Computed values

Formula	Symmetry	System	Theory	Remark	Formation energy per atom [eV atom⁻¹]	measured
ReMn2Cu3Al6	C2/m	-	DFT (PBE)	-	-0.2	-
Ag2SnSi	Pmn21	-	rev-vdW-DF2	-	0.3	-
OsRu3Sb8	C2/m	-	PET-OMat-S (machine-learned potential)	-	-0.2	-
WS3	P6/mmm	-	PW91	doubtful: it includes the strain energy of another functional's geometry	0.0	-
Ir3Ni2Si10	I4/mmm	-	PET-OMat-S (machine-learned potential)	-	-0.4	-
CoAgCu2	R-3m	-	rSCAN	doubtful: it includes the strain energy of another functional's geometry	0.2	-
BaSrZr2O6	Fm-3m	-	SevenNet-0+D3(BJ) (machine-learned potential)	-	-3.3	-
BaAl2ZrO6	R32	-	SCAN	-	-3.3	-
Rb2PtSi2	P-3m1	-	DFT (PBE)	-	-0.1	-
Ge3Si	P63mc	-	r2SCAN meta-GGA	-	0.0	-
Mn2SSe	C222	-	SevenNet-l3i5 (machine-learned potential)	doubtful	-0.5	-
Ga3Al2InN6	P31m	-	DFT-LDA	doubtful: it includes the strain energy of another functional's geometry	-0.9	-
HgZnSe2	P3m1	P3m1 order with 38% unlike pairs	DFT (PBEsol)	-	-0.4	-
Ge11Sn	P3m1	-	DFT-LDA	-	0.0	-
In2GaSe2S2	P3m1	-	r2SCAN+D3(BJ)	-	-0.6	-
KLiZnS2	I-4m2	-	PET-OMat-S (machine-learned potential)	-	-1.1	-
CuScPCl	R3m	-	DFT-LDA	doubtful: it includes the strain energy of another functional's geometry	-0.8	-
CaF2-type NiSi2	-	-	r2SCAN meta-GGA	-	-0.3	formation enthalpy = -86.5 kJ/mol (298 K)
Fe3Co4	R-3m	-	r2SCAN+rVV10	doubtful: it includes the strain energy of another functional's geometry	0.6	-
SbI4	Imma	-	PBE+D3(BJ)	-	-0.5	-
Zn2InAlO5	P63/mmc	-	r2SCAN meta-GGA	-	-2.1	-
LiCaTiH6	F-43m	-	r2SCAN meta-GGA	doubtful: it includes the strain energy of another functional's geometry	-0.2	-
ZnSe	P4/nmm	-	PBE+D4	-	-0.5	ZnSe (F-43m): formation enthalpy = -163 kJ/mol, or -0.8447 eV/atom (298 K)
WPd	P4/mmm	-	DFT (PBE)	-	0.1	-